DFT results

interstitial Si atom beneath the Pd(111) surface, Si: 1.7 at./nm², strongest-binding site 2.15–4.3 Å deep; rev-vdW-DF2 (remark: metastable, as a structure with a displaced host atom lies lower); vertical position of Si above the clean surface's outermost atoms -3.20 angstrom; shortest d(Si–Pd) 2.21 angstrom; Si Bader charge 1.79 e